Calculated properties

r2SCAN gives In₃SnO₆ in R3̄, no. 148 (remark: without LO-TO splitting) an ω_max(Γ) of 583 1/cm. r2SCAN gives La₇ScAl₈O₂₄ in Pm3̄m, no. 221 (remark: has imaginary modes) an optical dielectric constant of 4.61, an index of refraction of 2.15, an optical birefringence of 0.000, a R (below Eg) of 0.133, an electronic polarizability volume of 55.7 Å³ per formula unit and a highest polar LO phonon frequency of 772 1/cm. r2SCAN+rVV10 gives AgCuAl₂Te₄ in I4̄, no. 82 (600 K) a phonon thermal conductivity of 1.7 W/(m·K), a lattice thermal conductivity κl in the absence of isotopic disorder of 1.7 W/(m·K), a lattice contribution to the thermal conductivity with 100 nm grains of 1.1 W/(m·K), a lattice component of thermal diffusivity of 1.2 mm²/s, an isochoric heat capacity Cv of 1.43 MJ/(m³ K) and a heat-capacity-weighted anharmonic phonon linewidth as a percentage of frequency of 4.7. r2SCAN with spin–orbit coupling predicts that YPd₂Sb in Fm3̄m, no. 225 (remark: The undoped crystal's own electrons and holes change the coefficient by 10 μV/K or more up to 10²¹ per cm³ at 300 K, up to 10²¹ at 600 K and up to 10²¹ at 900 K, and the second set's often at heavier doping and lower temperature too. Those values, of which some even have their sign reversed, hang on the overlap, and on giving electrons and holes the same relaxation time. HSE06 gives these bands no gap) has an equilibrium electron-hole pair density of the undoped crystal at 300 K of 1.3e+21 cm⁻³, an equilibrium electron-hole pair density of the undoped crystal at 600 K of 1.4e+21 cm⁻³ and an equilibrium electron-hole pair density of the undoped crystal at 900 K of 1.5e+21 cm⁻³. HSE06 with spin–orbit coupling predicts that electron transport in double perovskite Ba₂ZnMoO₆ has a 600 K Seebeck coefficient when doped to 1e+18 carriers per cubic centimeter of -734 uV/K, a 600 K Seebeck coefficient when doped to 1e+19 carriers per cubic centimeter of -536 uV/K, a 600 K Seebeck coefficient when doped to 1e+20 carriers per cubic centimeter of -339 uV/K and a 600 K Seebeck coefficient when doped to 1e+21 carriers per cubic centimeter of -154 uV/K. r2SCAN predicts that AgCuAl₂O₄ in P6̄m2, no. 187 has a band center of the strongest IR absorption of 493 1/cm, an intensity of the strongest IR band of 3276 km/mol, a ΣI_IR of 5353 km/mol and a highest polar LO phonon frequency of 855 1/cm. r2SCAN gives Sr(OH)Cl in P6₃mc, no. 186 an optical dielectric constant of 2.63, an ionic dielectric constant of 3.67, an index of refraction of 1.62, an optical birefringence of 0.019, a R (below Eg) of 0.056 and an electronic polarizability volume of 6.25 Å³ per formula unit. r2SCAN predicts that AgGaSeS in I2₁2₁2₁, no. 24 has a phonon cutoff frequency of 365 1/cm, a maximum longitudinal phonon frequency at the Gamma point of 365 1/cm, an average phonon frequency of 165 1/cm, a TD derived from the average phonon frequency of 316 K, a largest phonon band gap of 34 1/cm and a zero-point energy of 30.6 meV per atom.